DFT results

reaction Ir(MeCp)(cod)* → Ir(cyclo[C(CH2)CHCHCHCH])(cod)* + H* on Ir(111) precovered with 5.6 NH per nm², 1.61 nm² cell, cod: 1,5-cyclooctadiene; r2SCAN+rVV10//rev-vdW-DF2 (remark: the same calculation in rev-vdW-DF2 missed its lab check on clean surfaces' barriers; the layer has a lower arrangement that the search missed; the barrier may be too high, as the path starts above the reactants' lowest state; the search may have missed a lower arrangement of the layer; it binds differently on the clean surface); energy of the transition state less that on the clean surface, both relative to the gas: 0.85 eV